Simulation summary

wurtzite aluminium nitride, Hf_{Al}-Zn_{Al} associate, charge 0, atom: Zn with 4 N at 2.01 to 2.06 Å, part of the defect
functional: r2SCAN ΔSCF
remark: such values missed their lab check, which had only other elements
Zn 2p core-level binding energy shift relative to substitutional Zn on the Al site in charge state -1: 0.63 eV
initial-state contribution to the Zn 2p core-level shift relative to substitutional Zn on the Al site in charge state -1: 0.69 eV
final-state screening term in ΔEB(Zn 2p) relative to Zn_Al(q = -1): -0.06 eV

SiO2(101) (α-cristobalite, 4.9 single silanols/nm²), reaction O-AlBr2* + NH3 → O-AlBr(NH2)* + HBr (co-reactant's ligand exchange; following O-H* + AlBr3 → O-AlBr2* + HBr; the grafted Al is bonded to one O and one OH of the surface), cell area 1.63 nm²
functional: r2SCAN+rVV10
remark: the saddle covers only part of the step; the saddle may be that of another motion
TS bond length of the new Al-N bond: 1.79 angstrom
TS bond length of the new H-O bond: 0.98 angstrom
TS bond length of the new H-Br bond: 1.90 angstrom
TS bond length of the scissile N-H bond: 2.87 angstrom
TS bond length of the scissile O-H bond: 1.07 angstrom
TS bond length of the scissile Al-Br bond: 2.40 angstrom

beta-gallium sesquioxide, N_{O}-Zr_{Ga} associate, charge 0, on the O site with 4 Ga at 1.87 to 2.07 Å and the Ga site with 6 O at 1.94 to 2.07 Å, atom: Ga with 5 O at 1.93 to 2.25 Å and 1 N at 1.95 Å, 2.0 Å from the defect
functional: PBEsol ΔSCF on r2SCAN geometries
remark: such values missed their lab check, which had only other elements
Ga 2p BE shift referenced to the same crystallographic site in the pristine host: -0.29 eV
Ga 2p binding energy minus its site-averaged value in the defect-free lattice: -0.36 eV

bare Si(001)-(2×1) surface, biaxial strain +3.0%, neutral Pb atom on Si's site, 2.51 nm² supercell
functional: r2SCAN+rVV10
mean bond length ⟨d(Pb–host)⟩ for Pb at a site in the 6th atomic layer: 2.61 angstrom
mean Pb–host bond length at a layer-9 site: 2.60 angstrom

Ga-site-doped GaAs (F-43m) with 6.9×10²⁰ Al atoms per cm³ (3.12% of that sublattice), neutral dopants arranged periodically, fixed undoped r2SCAN cell, without spin-orbit interaction
functional: TASK on r2SCAN geometries
remark: not checked against measurements
number of free charge carriers in the host bands per impurity atom: 0.00

a-In–Ga–Zn–O with cation ratio In:Ga:Zn = 1:3:2, O atom (bonded to 1 Ga and 3 Zn; 3.65 Å from the defect) at an O vacancy (charge 0; the missing O was bonded to 2 Ga and 1 Zn; nearest metals Ga at 1.5 Å, Ga at 1.6 Å, Zn at 1.9 Å, Ga at 3.5 Å and Zn at 3.5 Å)
functional: r2SCAN meta-GGA
remark: such values missed their lab check; a learned potential made the glass
C_Q (e²qQ/h) of ¹⁷O: 4.05 MHz
electric field gradient asymmetry parameter: 0.37

clean Ir(111) surface, band of the bend of IrH bonded to 9 Ir (the lower in wavenumber of 2 such; one mode per cell) at the reacting site after the step H2O → OH* + H* (H2O dissociates at a bond to H), 1.0 nm² surface cell
functional: rev-vdW-DF2
remark: such values missed their lab check in r2SCAN+rVV10; the product may have lower forms
ν̃_harm: 381 cm-1

Al3Ti (I4/mmm), free-standing 0.94 nm diameter [110] nanowire, D022 structure, 24 atoms per repeat, as Al18Ti6
functional: PBEsol on rescaled r2SCAN geometries
largest local magnetic moment on any atom: 1.04 Bohr magnetons
lowest signed atom-resolved magnetic moment (positive along the largest moment): 0.00 Bohr magnetons
net magnetic moment per 24-atom cell (sum of atomic moments): 3.07 Bohr magnetons